crystal  space group  case  method  result  experimental value
Ba2ScNbO6  #25  under biaxial strain of +1.2% in the (010) plane  DFT-PBEsol  cell length a 4.133 angstrom; lattice constant b 8.161 angstrom; lattice parameter c 4.187 angstrom; mass density 5.978 g/cm3; mean nearest-neighbor separation 2.144 angstrom; maximum first-shell O–neighbour separation r_max 2.169 angstrom  -
AlB3N4  #44  -  PBE+D3(BJ)  cell length a 2.639 angstrom; lattice constant b 12.72 angstrom; lattice parameter c 4.708 angstrom; mass density 2.425 g/cm3; mean nearest-neighbor separation 1.500 angstrom; shortest B nearest-neighbour distance 1.367 angstrom  -
LaBiO3  #161  +1% strain applied along the [0001] axis  DFT-PBEsol  cell length a 6.221 angstrom; lattice parameter c 14.97 angstrom; mass density 7.858 g/cm3; mean nearest-neighbor separation 2.292 angstrom; shortest La nearest-neighbour distance 2.369 angstrom; maximum first-shell La–neighbour separation r_max 2.487 angstrom  -
GeSi7C8  #156  -  DFT-PBE  cell length a 3.113 angstrom; lattice parameter c 20.39 angstrom; mass density 3.546 g/cm3; mean nearest-neighbor separation 1.901 angstrom; shortest Si nearest-neighbour distance 1.882 angstrom; maximum first-shell Si–neighbour separation r_max 1.905 angstrom  -
Ge3Si3N8  #143  under biaxial strain of +1% in the (11-20) plane  DFT-PBEsol  cell length a 8.064 angstrom; lattice parameter c 5.881 angstrom; mass density 4.190 g/cm3; mean nearest-neighbor separation 1.774 angstrom; shortest Si nearest-neighbour distance 1.735 angstrom; maximum first-shell Si–neighbour separation r_max 1.772 angstrom  -
NaMgHBr2  #47  at 1 GPa  DFT-PBEsol  cell length a 3.675 angstrom; lattice constant b 3.720 angstrom; lattice parameter c 7.378 angstrom; mass density 3.425 g/cm3; mean nearest-neighbor separation 2.446 angstrom; shortest H nearest-neighbour distance 1.838 angstrom  -
In2PAs  #115  -  DFT (LDA)  cell length a 4.190 angstrom; lattice parameter c 11.82 angstrom; mass density 5.369 g/cm3; mean nearest-neighbor separation 2.557 angstrom; shortest As nearest-neighbour distance 2.593 angstrom; maximum first-shell As–neighbour separation r_max 2.593 angstrom  -
tetragonal WSi2  #139  under biaxial strain of -1.6% in the (001) plane  DFT-PBE  cell length a 3.178 angstrom; lattice parameter c 7.917 angstrom; mass density 9.972 g/cm3; mean nearest-neighbor separation 2.603 angstrom; shortest Si nearest-neighbour distance 2.603 angstrom; maximum first-shell Si–neighbour separation r_max 2.645 angstrom  unstrained WSi2 (tetragonal, I4/mmm): a = 3.21, c = 7.829 Å, density 9.857 g/cm³
TiCo6Ge6  #191  under biaxial strain of +1% in the (11-20) plane  DFT-PBEsol  cell length a 4.991 angstrom; lattice parameter c 7.717 angstrom; mass density 8.421 g/cm3; mean nearest-neighbor separation 2.435 angstrom; shortest Ge nearest-neighbour distance 2.394 angstrom; maximum first-shell Ge–neighbour separation r_max 2.579 angstrom  -
SnGeSi2O8  C2  +1.2% biaxial strain in the (100) plane  DFT-PBE  cell length a 7.250 angstrom; lattice constant b 7.354 angstrom; lattice parameter c 7.446 angstrom; mass density 3.141 g/cm3; mean nearest-neighbor separation 1.675 angstrom; shortest Si nearest-neighbour distance 1.636 angstrom  -
GeSi3O8  #5  under biaxial strain of +1.6% in the (001) plane  DFT (LDA)  cell length a 7.060 angstrom; lattice constant b 7.049 angstrom; lattice parameter c 6.843 angstrom; mass density 2.778 g/cm3; mean nearest-neighbor separation 1.623 angstrom; shortest Si nearest-neighbour distance 1.609 angstrom  -
ScNbSe4  #187  -  PBE+D3(BJ)  cell length a 3.461 angstrom; lattice parameter c 12.87 angstrom; mass density 5.646 g/cm3; mean nearest-neighbor separation 2.647 angstrom  -